Simulation summary

## Mg and Ti co-doped wurtzite GaN (16.7% and 16.7% of cation sites, respectively), (0001)-oriented film at +2% biaxial strain, single Ga32Mg8Ti8N48 special quasirandom structure, lowest unconstrained polarization-switching path found for 48 formula units
DFT (LDA) results
remark: not checked against measurements
switching barrier: 75.7 meV per formula unit